Simulation summary

formula & symmetry & system & theory & p-orbital spin population in the atom's PAW sphere [electrons] \\
\hline
tetragonal HfSiO₄ & I4₁/amd & Al_{Si}–Si_{Hf} complex, charge -2, spin 1/2, about C1 symmetry, nucleus: O with 1 Si at 1.60 Å and 1 Hf at 2.14 Å, 2.42 Å from the atom with the most spin & HSE & 0.036 \\